First-principles data

When orthorhombic ordered AlP₀.₇₅As₀.₂₅ (Amm2, orthorhombic) ((010) plane strained biaxially by -4.5%) is calculated with r²SCAN, the longest center-to-vertex distance in the Al coordination polyhedron is 2.410 Å and the strain component in the direction normal to (010) is 3.224 %.